Calculated properties

Q: What does AM05 give for orthorhombic Mg3Pd2Au4Zn3 (space group #44) (remark: doubtful: it includes the strain energy of another functional's geometry)?
A: The energy of mixing from MgPd2Zn and MgAu2Zn in the I4/mmm structure is 5.584 meV/atom.